Computed values

- CH2C(CH2)NCCH2 adsorbed on Al-terminated θ-CuAl2(001): rev-vdW-DF2 (remark: the surface itself rearranges) shortest interfacial C–Al bond, adsorbate C to surface Al 2.00 Å, shortest interfacial N–Al bond, adsorbate N to surface Al 1.92 Å, maximum C-C bond length within the adsorbate 1.46 Å, length of the longest C-N bond within the adsorbed species 1.45 Å
- surface-bound CH3CHCHC(CH3)O on aluminum-terminated RuAl(100): rev-vdW-DF2 shortest interfacial C–Al bond, adsorbate C to surface Al 2.06 Å, shortest interfacial O–Al bond, adsorbate O to surface Al 1.83 Å, maximum C-C bond length within the adsorbate 1.53 Å, internal C-O bond length of the adsorbate 1.33 Å